First-principles data

PBEsol ΔSCF on r2SCAN+rVV10 geometries run on hydroxylated anatase TiO2(001), with 4.7 terminal OH per nm², Si atom (bonded to N and 3 C) of intact adsorbed trimethyl(pyrrolidino)silane, coverage 0.78 per nm² (remark: not checked against measurements; the real surface's full reconstruction is left out; at best metastable, as a reacted form is lower) finished: core-level Si 2p3/2 binding-energy shift (relative to Si bonded to N and 3 C in gaseous SiMe3(NC4H8)) = 0.13 eV
r2SCAN+rVV10 run on Si(110), with one H on each top Si atom, etch step (*Si)(*SiH)Si(OH)2 + H2O(g) → (*Si)Si(OH)3 + *SiH2 (H2O breaking the Si-Si chain bond; once the site has reacted with 1 H2O), 1.25 nm² cell (remark: this method missed its lab check on barriers) finished: E(TS) − E(adsorbed reactants) = 1.63 eV, transition-state energy relative to the separated reactants = 1.14 eV, activation energy of the reverse reaction = 1.48 eV